DFT results

We ran HSE06-D3(BJ)//r2SCAN+rVV10 on the reaction O-Cu(hfac)* + H2O → O-Cu(OH)* + Hhfac (co-reactant's ligand exchange; following O-H* + Cu(hfac)2 → O-Cu(hfac)* + Hhfac; the grafted Cu is bonded to one O of the surface) on OH-terminated α-cristobalite SiO2(101), 4.9 single SiOH/nm² (in-plane supercell area 1.63 nm²) (remark: not checked against measurements) and found that its E_ads before reaction (negative = bound) is -0.99 eV, its E_rxn (separated products vs. separated reactants) is 0.86 eV, its reaction energy ΔE, separated reactants → adsorbed products (before desorption) is 0.35 eV and its product desorption energy is 0.51 eV.